DFT results

## w-AlN, sodium dopant on an aluminum site, charge 0, spin 1, about Cs symmetry, nucleus: N with 3 Al at 1.82 to 1.84 Å and 1 Na at 2.20 Å, 3.55 Å from the atom with the most spin
HSE06 results
isotropic ¹⁴N hfcc: 1.53 MHz
¹⁴N anisotropic hyperfine constant b (A∥ = a + 2b): 1.61 MHz
¹⁴N quadrupole coupling constant e²qQ/h: -0.35 MHz
asymmetry of the EFG tensor: 0.31
local spin population from Voronoi analysis: 0.066 electrons
site-projected net spin of s character (PAW sphere): 0.002 electrons

## wurtzite GaN in P6$_{3}$mc, pair made of a lithium dopant on a gallium site and an indium dopant on a gallium site, charge 0, spin 1, about C1 symmetry, nucleus: N with 3 Ga at 1.94 to 1.95 Å and 1 Li at 2.24 Å, 3.55 Å from the atom with the most spin
r2SCAN on HSE06 geometries results
remark: in a test radical the isotropic part was over 25% off the all-electron value
isotropic ¹⁴N hfcc: 22.1 MHz
¹⁴N anisotropic hyperfine constant b (A∥ = a + 2b): 15.1 MHz

## zinc-blende BN, chromium dopant on a boron site, charge -2, spin 5/2, about Td symmetry, nucleus: N with 4 B at 1.56 to 1.57 Å, 4.69 Å from the atom with the most spin, mean of 4 alike
PBEsol on HSE06 geometries results
isotropic ¹⁴N hfcc: 1.13 MHz
¹⁴N anisotropic hyperfine constant b (A∥ = a + 2b): 0.04 MHz
¹⁴N quadrupole coupling constant e²qQ/h: 0.05 MHz
local spin population from Voronoi analysis: 0.003 electrons